Calculated properties

monoclinic ZrO2 (space group P2_1/c), Ru_{Zr} center, charge -3, spin 1/2, about C1 symmetry, nucleus: Zr with 7 O at 1.98 to 2.30 Å, 3.65 Å from the atom with the most spin by r2SCAN on HSE06 geometries (remark: not checked against measurements; this charge is never the stable one; the sign means little, as η is near 1) -> ⁹¹Zr quadrupole coupling constant CQ -34.4 MHz
hafnium zirconium oxide (HfZrO4) (space group Pc), (N_{O} + Si_{Hf}) complex, polar orthorhombic phase, Hf and Zr in alternate (001) planes, charge 0, spin 1/2, on the O site with 2 Hf and 1 Zr at a mean 2.11 Å, about C1 symmetry, nucleus: Zr with 6 O at 2.11 to 2.31 Å and 1 N at 2.32 Å, 2.32 Å from the atom with the most spin by DFT-HSE06 (remark: this charge is never the stable one) -> ⁹¹Zr quadrupole coupling constant CQ -31.8 MHz, EFG asymmetry parameter η 0.72, spin-up minus spin-down electron count in the atom's Voronoi cell -0.008 electrons, atomic s spin population ρs (PAW sphere) -0.003 electrons, PAW-sphere p spin population of the atom -0.001 electrons, d-orbital spin population in the atom's PAW sphere -0.007 electrons